## the reaction Ir(hfac)(CO)2* → Ir(hfac)(CO)* + CO* on Ir(211) precovered with 7.7 CO per nm², 1.82 nm² cell, hfac: hexafluoroacetylacetonate
harmonic transition-state theory on rev-vdW-DF2 results
remark: this method missed its lab check on clean surfaces' barriers; may be too fast, as any rise to the separated fragments isn't counted
log10(reaction probability per collision from the gas) at 300 °C, site blocking by the layer ignored: 0.0

## Al2O3/GaN(0001) stack, Al atom (bonded to 4 O at 1.76 to 1.86 Å; 2.1 Å from the defect's centre; 2.2 Å into the amorphous Al2O3 from the interface at the Ga face (0001) of GaN) at an O vacancy with added 2 H (charge +2; 0.9 Å into the amorphous Al2O3 from the interface at the Ga face (0001) of GaN) in a stack
HSE06 ΔSCF results
remark: atoms' shifts narrowly missed their lab check; one small model of the interface; the glass has partly ordered; the frozen core made Al's shifts 12% off in test molecules
aluminum 2p binding energy minus its average over the interior of the amorphous Al2O3 lacking the defect: 1.22 eV

## bare (0001) β-Si3N4, surface Si atom (bonded to 3 N, and to C of the adsorbate; 0.3 Å below the adsorbate-free surface's top heavy atom) beside intact adsorbed hexafluoroacetylacetone (enol), adsorbed at a surface density of 0.67 × 10¹⁴ per cm²
PBEsol ΔSCF on r2SCAN+rVV10 geometries results
remark: its lab check passed, but had no case like this; the surface is metastable, as it has a lower form; at best metastable, as a reacted form is lower
Si 2p3/2 binding energy (referenced to the vacuum level of the adsorbate-free surface, calibrated to one measured line): 107.33 eV
silicon 2p3/2 core-electron binding energy shift (ΔCEBE) from the same level in the substrate: 0.61 eV

## bare monoclinic HfO2(-111), I atom (in I3Ti; bonded to Ti) of reacted TiI4 (split into I3Ti (on Hf and O) and I (on Hf)), coverage 0.76 per nm²
r2SCAN on r2SCAN+rVV10 geometries results
remark: other products may be lower
initial-state Bader charge of I (no core hole): -0.50 e
I Bader charge (core-hole state, incl. hole charge): 0.12 e
adsorbate's uptake of Bader electrons in response to core ionisation (overstates the charge transfer): 0.31

## In vacancy near the HfO2/InAs(001) interface with In termination, in InAs, 0.2 Å from HfO2/InAs interface 2, lower cation-terminated InAs(001) face, site coordinated by 2 As and 3 O
HSE06 results
remark: one site in one model; one charge is only metastable; includes a wider rearrangement of the stack; the defect moves or rebonds away from this site; this method missed its lab check
energy of the -1/-2 transition level relative to the valence-band edge of InAs: 0.68 eV
(-1/-2) charge transition level below the CBM of InAs: -0.44 eV
thermodynamic transition level ε(-1/-2) relative to the valence band maximum of amorphous HfO2: 2.84 eV
(-1/-2) charge transition level below the CBM of amorphous HfO2: 2.71 eV

## GaSb:Hg (F-43m, N_Hg = 5.5×10²⁰ cm⁻³, 3.12% of Ga sites), periodically arranged neutral impurities, cell dimensions from r2SCAN+rVV10 for the undoped crystal, no spin-orbit interaction
LAK on r2SCAN geometries results
remark: not checked against measurements
E_VBM − EF: 0.241 eV
depth of the Fermi level below the CBM: 0.919 eV

## α-Ga2O3 (R-3c) doped with Zr on 3.12% of the Ga sites (1.3×10²¹ cm⁻³), neutral dopants arranged periodically, fixed undoped r2SCAN cell, without spin-orbit interaction
TASK on r2SCAN geometries results
remark: not checked against measurements
EF − EC (undoped host with the same number of electrons in jellium): 1.214 eV

## gas-phase ion-pair formation e⁻ + VHEt3 → VHEt2⁺ (rearranged) + C2H5⁻ + e⁻
r2SCAN-D4//ωB97X-D3(BJ) results
remark: not checked against measurements; a ground state's spin is unsure
thermodynamic threshold (T = 0 K): 8.97 eV

## a free-standing (100) film of 6 cation layers cut from cubic (fluorite, Fm-3m) CeO2, with 1 × (O added as a peroxide) on each face per 29 Å² cell
HSE06 on r2SCAN+rVV10 geometries results
remark: not checked against measurements
specific surface energy (mean of both faces, relative to the crystal and free O2 at 0 K): 1.45 J/m²
ΔE with bulk fluorite (Fm-3m) and free O2 at 0 K as references: 445.1 meV per cation
reaction energy per O added to the bare film as a peroxide from O2 (negative if favourable): -0.147 eV
absolute difference in E_vac between the top and bottom surfaces: 0.00 eV
shift in bulk-based ionization potential from the bare-slab value (averaged over both surfaces): 0.42 eV

## hydroxylated (101) face of α-cristobalite SiO2 with 4.9 OH nm⁻² present as single silanols, band of the O-H stretch of weakly hydrogen-bonded OH bonded to Si (one mode per cell) at the reacting site after the step Y-O-H* + HfCl4 → Y-O-HfCl3* + HCl (earlier: YCp3 binds at O-H and loses Cp as CpH, then H2O replaces the grafted group's Cp with OH, releasing CpH (twice)), simulation cell of 1.6 nm²
r2SCAN+rVV10 results
remark: such values missed their lab check in r2SCAN+rVV10; one OH had gained or lost an atom beforehand, which the equation doesn't show; the product may have lower forms; rough for a hydrogen-bonded group
Morse-corrected vibrational frequency: 3560 cm^-1

## hydroxylated α-Al2O3(0001) with 15.3 bridging OH/nm², reaction O-H* + SiMe3(OEt) → O-SiMe3* + EtOH (first ligand exchange), surface supercell of 1.37 nm²
RPBE//r2SCAN+rVV10 results
remark: r2SCAN+rVV10 missed its lab check on barriers
reverse barrier (largest rise from a minimum to a saddle): 0.04 eV

## orthorhombic rhodium silicide (Pnma, #62), Zn_{Si}, chemical potentials bounded by the elemental phases or spontaneous vacancy formation, competing compounds not considered
PBEsol on r2SCAN geometries results
remark: not checked against measurements
solution energy of Zn under Rh-rich conditions, relative to bulk Zn: -0.23 eV
solution energy of Zn under Si-rich conditions, relative to bulk Zn: 1.54 eV

## HZO (Pc, #7), Sr_{Hf}-C_{O}, polar orthorhombic phase, Hf and Zr in alternate (001) planes, charge -2, on the O site with 2 Hf at 2.12 to 2.24 Å and 2 Zr at 2.15 to 2.26 Å, atom: Sr with 7 O at 2.32 to 2.89 Å and 1 C at 2.54 Å, part of the defect
PBEsol ΔSCF on r2SCAN geometries results
remark: such values missed their lab check, which had only other elements
ΔEB(Sr 3d) relative to Sr_Hf (q = -2): 0.20 eV

## monoclinic zirconium oxide, Si_{Zr}-Cl_{O}, q = +1, 3-coordinate O site, point group C1
r2SCAN results
mean Si–O distance (defect Si to 2 O neighbours): 1.735 angstrom
total magnetic moment (spin contribution): 0 μB

## clean Ag(111) single-crystal surface, ordered monolayer of the thiol C6HF5S (R-SH → RS* + ½ H2, R = pentafluorophenyl)
optB88-vdW on rev-vdW-DF2 geometries results
remark: not checked against measurements; without the metal adatoms that real thiolates bind; a small difference, which magnifies errors
energy change per molecule added on taking the packing density from 2.78 to 3.47 per nm² (negative if energy is released): -1.3 eV
energy change per molecule added on taking the packing density from 3.47 to 3.97 per nm² (negative if energy is released): -0.6 eV

## 2H-aluminum nitride, Ti_{Al}-C_{N}, defect charge -1, Cs point symmetry
r2SCAN results
mean C–Al distance (defect C to 3 Al neighbours): 1.904 angstrom
total magnetic moment (spin contribution): 1 μB

## polar orthorhombic (Pca21) Hf0.5Zr0.5O2 with Sr on 6.25% of the cation sites and compensating vacancies on 3.12% of the O sites, coherent with the (001) plane of the polar phase at 0% biaxial strain, in its own most stable orientation, one SQS supercell (Hf15Zr15Sr2O62)
LDA results
remark: not checked against measurements
energy difference from the polar Pca2_1 film, E − E_film(Pca2_1): 0.0 meV per formula unit

## a single Zn adatom at a B step (with a triangular microfacet) of Hf(0001)
transition-state theory on r2SCAN+rVV10 with PBEsol's prefactor results
remark: this method missed its lab check on barriers; the slab's magnetism may be an artefact
terrace diffusion hop rate per path at 25 °C: 5.3e+08 s⁻¹
terrace diffusion hop rate per path at 100 °C: 2.9e+09 s⁻¹
terrace diffusion hop rate per path at 250 °C: 2e+10 s⁻¹
terrace diffusion hop rate per path at 400 °C: 5.7e+10 s⁻¹

## one Ar atom on free-standing graphene with one divacancy (V2), in the physisorbed state
r2SCAN+rVV10 results
distance from the midplane of the sheet: 3.14 angstrom
off-center distance from the middle of the defect, parallel to the surface: 0.03 angstrom
AIM atomic charge q(Ar): -0.01 e
shortest guest–sheet Ar–C distance: 3.59 angstrom
displacement of the most displaced sheet atom: 0.01 angstrom
net spin magnetisation: 0.00 μB

## monoclinic gallia, Hg_{Ga}, q = 0, S = 1/2, 6-fold coordinated Ga site with a mean O–Ga distance of 2.00 Å, approximate C1 symmetry
PBEsol on HSE06 geometries results
total net spin on gallium atoms: 0.01 electrons
total net spin on mercury atoms: 0.25 electrons
total net spin on oxygen atoms: 0.74 electrons

## cubic yttrium(III) oxide, N_{O}-Ca_{Y}, charge -1, spin 1/2, on the Y site with 6 O at a mean 2.28 Å, about C1 symmetry, nucleus: O with 4 Y at 2.26 to 2.31 Å, 3.0 Å from the atom with the most spin
HSE06 results
Fermi contact hyperfine coupling a_iso of ¹⁷O: -10.3 MHz
electron–nuclear dipolar coupling constant T for ¹⁷O (A∥ = A_iso + 2T): -4.80 MHz
local spin population from Voronoi analysis: 0.028 electrons
integrated s spin density inside the atomic PAW sphere: 0.001 electrons
spin-up minus spin-down p occupation in the atom's PAW sphere: 0.024 electrons

## orthorhombic iridium monosilicide (Pnma, #62), S trapped at a vacancy of Si, S coordinated by 6 Ir and 2 Si
r2SCAN results
partial charge on sulfur from Bader analysis: -0.36 e
sulfur atomic volume V from Bader partitioning: 14.0 Å^3

## CH3F* → CH3* + F* on Si/Ti-terminated Ti5Si3(0001)
r2SCAN+rVV10//rev-vdW-DF2 results
remark: not checked against measurements; run without spin, with rev-vdW-DF2's change with spin added; the program warned about an electronic state
surface reaction energy ΔE, each adsorbate in its own cell: -4.10 eV

## outward diffusion of F at the Al-terminated θ-CuAl2(001) surface, 1.4 F atoms/nm², from its most stable site 2.15 to 5 Å deep to that up to 2.15 Å deep
r2SCAN+rVV10 + harmonic transition-state theory on rescaled rev-vdW-DF2 geometries and vibrations results
remark: not checked against measurements
log₁₀(k/s⁻¹) at 200 °C: 5.5
log₁₀(k/s⁻¹) at 300 °C: 6.8
log₁₀(k/s⁻¹) at 400 °C: 7.6